DFT results

With HSE06 with spin-orbit coupling where it matters, over all directions, we obtain for orthorhombic AgTaO3 in Cmcm a conduction-band effective mass of 0.48 m_0.

With r²SCAN+rVV10, we obtain for monoclinic SmGaTe2 in P21/m, monoclinic a G of 38 GPa and a modulus of elasticity in tension of 93 GPa.

With r²SCAN, we obtain for the orthorhombic Ba4ZnO (100) surface in Cmcm, orthorhombic a work function φ of 2.26 eV.

With GW (G₀W₀@r²SCAN), we obtain for Sr2Hf3O8 in C2/m (start: r²SCAN) a calculated electronic band gap of 6.75 eV.

With r²SCAN+rVV10, we obtain for rhombohedral HgInPSe in R3m, rhombohedral a G of 23 GPa and a modulus of elasticity in tension of 61 GPa.

With r²SCAN+U, we obtain for tetragonal Li24PbMn3Cl32 in I4/mmm, tetragonal (remark: the magnetic order is undecided) a largest site-resolved magnetic moment of 4.47 Bohr magnetons, a volume magnetization μ0M of 0.05 T and an energy advantage of parallel spin alignment over the best alternative arrangement of -1 meV per magnetic atom.

Calculations on monazite-type SrSeO4 with r²SCAN yield a self-trapped hole (STH) level above Ev of 2.71 eV and a hole self-trapping energy of 1.008 eV.

With r²SCAN+rVV10, we obtain for orthorhombic HgGaSbTe in P2221, orthorhombic a magnetization M of 0.00 μ_B/atom.